Calculated properties

compound, theory, shortest interatomic distance across the interface [Å], interfacial dipole shift [eV]
cubic TiN(100) on top of monoclinic MgGeO₃(110), r2SCAN+rVV10, 2.08, -0.872
fcc Au(111) on top of hexagonal CaP(101̄0), r2SCAN+rVV10, 2.44, 2.46
Fm-3m LaSe(100) on F-43m InAs(100), r2SCAN+rVV10, 3.15, -1.47
AlB2-type YSi₂(101̄1) on top of tetragonal Si₃Ge(112) [diamond structure (110)], r2SCAN+rVV10, 2.32, -0.809
cubic ZrRu(100) on top of tetragonal Zr₃GeO₈(001), r2SCAN+rVV10, 2.16, 0.487
I41/amd YSi2(103) on I41/amd ZrSiO4(110), r2SCAN+rVV10, 1.82, -0.224
orthorhombic V₂B₃(010) on top of tetragonal HfO₂(100), r2SCAN+rVV10, 1.87, 0.853
tetragonal MnAl(201) on top of trigonal CaMg₂Bi₂(101̄1), r2SCAN+rVV10, 2.71, 1.01
hexagonal Zn(0001) on top of trigonal BaMg₂Bi₂(0001), r2SCAN+rVV10, 2.74, 0.569
Fm-3m LaH2(110) on Pnma Sb2Se3(100), r2SCAN+rVV10, 2.88, -3.32
Fm-3m LaBi(100) on P42/m PdS(100), r2SCAN+rVV10, 2.69, -1.27
hexagonal Hf(0001) on top of tetragonal BaHfN₂(001), r2SCAN+rVV10, 2.07, 4.08
cubic ScB₁₂(110) on top of SiC(110) [F4̄3m], r2SCAN+rVV10, 1.61, 0.429
hexagonal Sr(101̄1) on top of tetragonal Ba₂ZnN₂(001), r2SCAN+rVV10, 2.40, 1.62
"hexagonal Ru(101̄0) on top of tetragonal Ba₄As₂O(001), coincidence cell 3", r2SCAN+rVV10, 2.50, 2.83
tetragonal TaO₂(110) on top of zircon-type ZrSiO₄(110), r2SCAN+rVV10, 2.07, 0.242